{"compound": "Pb4MgSe5", "space_group": "I4/m", "method": "r²SCAN+rVV10", "cell volume per atom [A^3/atom]": 27}
{"compound": "Rb2Sn2O3", "space_group": "I2_13", "system": "carriers: holes", "method": "full matrix elements in PBEsol, on HSE06's bands", "hole mobility calculated with full matrix elements [cm2/V·s]": 120}
{"compound": "BiInSe", "space_group": "Pnma", "system": "temperature: 600, bands: hse06, carriers: electrons, doping: 19", "method": "r²SCAN's bands fitted to HSE06's (with spin-orbit coupling)", "energy gap E_g of the band structure used, at the HSE06+SOC level [eV]": 0.48}
{"compound": "hafnia", "space_group": "R-3", "method": "HSE06+D3", "calculated energy band gap [eV]": 6.2, "expt.": "HfO2 (phase not stated): band gap = 5.8 eV (approximate)"}
{"compound": "Ba7LaSi16", "space_group": "P-3m1", "method": "r²SCAN+rVV10, from the optical spectrum", "Drude plasma energy ħω_p [eV]": 3.20}
{"compound": "CaV2O4", "space_group": "C2221", "method": "r²SCAN+U", "E_f [eV atom⁻¹]": -2.8}
{"compound": "HgCdS2", "space_group": "I-42d", "system": "temperature: 300, grain: 50", "method": "Boltzmann equation in PET-MAD, on a structure that the potential relaxed and DFT didn't", "relative coherence contribution to the lattice thermal conductivity at room temperature (BTE, machine-learned potential) [%]": 23.54, "MLIP-BTE ratio of four-phonon to total scattering for heat-conducting modes at room temperature [%]": 37.4, "MLIP-BTE mean free path Λ_50 at 50% thermal conductivity accumulation at room temperature [nm]": 5.4, "lattice thermal conductivity along the a axis at room temperature from the Boltzmann transport equation with a machine learning interatomic potential [W/(m K)]": 0.60, "MLIP-BTE κ_l ∥ b at room temperature [W/(m K)]": 0.60, "κ_L along c at room temperature (MLIP-BTE) [W/(m K)]": 0.66}
{"compound": "Al2PSe", "space_group": "P-3m1", "method": "r²SCAN+rVV10", "shear modulus μ [GPa]": 25, "Young's modulus [GPa]": 62}
{"compound": "ZrNb3O6", "space_group": "P6_322", "system": "no spin", "method": "DFT (r2SCAN)", "E_f [eV atom⁻¹]": -2.7}
{"compound": "LaSbSiO6", "space_group": "P312", "system": "temperature: 300", "method": "Boltzmann equation in r²SCAN", "mean κ_lat at room temperature obtained by solving the phonon Boltzmann equation with r2SCAN force constants [W/(m K)]": 8.98, "lowest directional κ_L at room temperature (r2SCAN, phonon BTE) [W/(m K)]": 7.63, "κ_L anisotropy (max/min) at room temperature from the r²SCAN phonon BTE": 1.27, "average phonon linewidth-to-frequency ratio at room temperature from the Boltzmann transport equation with r2SCAN [%]": 1.14, "r2SCAN BTE coherent share of κ_lat at room temperature [%]": 2.17}
{"compound": "(001) Sc2Ga2Hf5O16 surface", "space_group": "C2/m", "method": "DFT (r2SCAN)", "surface energy σ [J/m2]": 0.9}
{"compound": "LiGaTi2O6", "space_group": "Cm", "method": "DFT (PBEsol)", "magnetization M [Bohr magnetons per atom]": 0.0}
{"compound": "Zn3AlSe4", "space_group": "P-43m", "method": "DFT (r2SCAN)", "minimum plasma frequency over polarization directions [eV]": 3.55, "E_p,mid/E_p,max of the three principal plasma energies": 1, "solar-weighted absorptance of a planar surface [%]": 62, "visible light transmittance of a film 10 nm thick [%]": 91, "quasi-static Q_LSPR (−ε_1/ε_2) at 633 nm": 0.00, "633 nm reflectivity [%]": 7}
{"compound": "Mg4P6N12Te", "space_group": "P6_3mc", "method": "derived from first-order quasi-harmonic phonons in HSE06 (with r²SCAN's k-mesh correction)", "HSE06 thermoelastic relaxation strength Δ at room temperature [parts per thousand]": 0.53}
{"compound": "FeSn2SbO8", "space_group": "P2", "method": "hybrid DFT (HSE06)", "remark": "without scattering by spins", "aa component of the lattice thermal conductivity tensor at room temperature (phonon Boltzmann equation, DFT-HSE06) [W/(m K)]": 19.19, "BTE-calculated LTC along the b axis at room temperature using HSE06 [W/(m K)]": 15.86, "phonon thermal conductivity along c at room temperature from Boltzmann transport calculations with the HSE06 hybrid functional [W/(m K)]": 20.08, "average isotopically pure lattice thermal conductivity at room temperature (BTE, HSE06) [W/(m K)]": 18.70, "largest principal value of the lattice thermal conductivity tensor at room temperature (HSE06, phonon BTE) [W/(m K)]": 20.09}
{"compound": "Ag2MgGeTe4", "space_group": "Pc", "method": "strained cells' levels (r²SCAN, without spin-orbit coupling)", "electron DP constant [eV]": 3.6}